compound; space group; case; method; calculated bandgap energy [eV]; experiment
Sn₃Ge₄C; P3m1; -; r²SCAN; 0.00; -
HfNbTi₂Si₄; Pmmm; +1.6% biaxial (100) strain at constant perpendicular cell length; GGA-PBEsol; 0.00; -
ferroelectric LiNbO3; R3c; -; HSE; 4.87; optical gap 3.78 eV
ordered Cd₀.₅Zn₀.₅O; P3m1; +1.5% (101̄0) biaxial strain; GGA-PBEsol; 0.00; -
ordered CdSe₀.₅Te₀.₅; P3m1; under 2 GPa pressure; GW (G0W0 from PBE); 0.96; -
Li₂TaVO₆; R3; +3% strain along [0001], no Poisson relaxation; GGA-PBE; 2.44; -
FeCoSi4; Imma; -; WC; 0.00; -
ordered In₀.₇₅Al₀.₂₅N; Pm; -; GLLB-SC; 1.03; -